Si5Ge3 on −2%-strained SiGe3 by our DFT code (LDA) (remark: positive if it keeps its carrier in the second material) → valence band offset 0.313 eV, conduction band offset -0.0451 eV
AlInP2 on GaAs (ε = −1%) with cation-first stacking by VASP (PBE) (remark: positive if it keeps its carrier in the second material) → valence band offset 0.588 eV, conduction band offset 0.498 eV
InAs on AlIn3As4 (ε = +2%) with cation-first stacking by VASP (PBE) (remark: positive if it keeps its carrier in the second material) → valence band offset -0.110 eV, conduction band offset -0.306 eV
GaIn3As4 on Ga3InAs4 (ε = +0.8%) with cation-first stacking by our DFT code (PBE) (remark: positive if it keeps its carrier in the second material) → valence band offset -0.0934 eV, conduction band offset -0.114 eV
Al2Ga2PAs3 on GaAs (ε = +0%) with cation-first stacking by HSE06 with PBE spin-orbit shift and PBE potential alignment (remark: positive if it keeps its carrier in the second material) → valence band offset 0.332 eV, conduction band offset 0.235 eV
AlSb on GaSb (ε = −1%) with cation-first stacking by VASP (PBE) (remark: positive if it keeps its carrier in the second material) → valence band offset 0.365 eV, conduction band offset 0.606 eV
Al4AsSb3 on GaIn3As4 at +0% strain, cation first by VASP (LAK) (remark: positive if it keeps its carrier in the second material) → valence band offset -0.181 eV, conduction band offset 0.721 eV
AlGaAs2 on SiGe3 (ε = −1.2%) with cation-first stacking by our DFT code (LDA) (remark: positive if it keeps its carrier in the second material) → valence band offset 0.841 eV, conduction band offset -0.0591 eV
GaIn3AsSb3 on InAs (ε = +0.9%) with cation-first stacking by HSE06 with PBE spin-orbit shift and PBE potential alignment (remark: positive if it keeps its carrier in the second material) → valence band offset -0.486 eV, conduction band offset 0.404 eV
MgCdSe2 on In2PAs (ε = +0.8%) with cation-first stacking by VASP (LAK) (remark: positive if it keeps its carrier in the second material) → valence band offset 1.42 eV, conduction band offset -0.0292 eV
InP on AlGa3Sb4 at −1% strain, cation first by VASP (PBE) (remark: positive if it keeps its carrier in the second material) → valence band offset 0.687 eV, conduction band offset -0.521 eV
Si3Ge5/Ge at −0.1% strain by HSE06 with PBE spin-orbit shift and PBE potential alignment (remark: positive if it keeps its carrier in the second material) → valence band offset 0.156 eV, conduction band offset -0.113 eV
AlGaAs2 on GaAs (ε = −0.5%) with cation-first stacking by our DFT code (LDA) (remark: positive if it keeps its carrier in the second material) → valence band offset 0.266 eV, conduction band offset 0.377 eV
InP on GaInAs2 (ε = +0%) with cation-first stacking by VASP (PBE) (remark: positive if it keeps its carrier in the second material) → valence band offset 0.413 eV, conduction band offset 0.419 eV
AlGaP2 on Ga2PAs at +0% strain, cation first by our DFT code (PBE) (remark: positive if it keeps its carrier in the second material) → valence band offset 0.436 eV, conduction band offset -0.0816 eV
Mg2ZnCdSe4 on GaInAs2 (ε = +0.9%) with cation-first stacking by VASP (LAK) (remark: positive if it keeps its carrier in the second material) → valence band offset 1.66 eV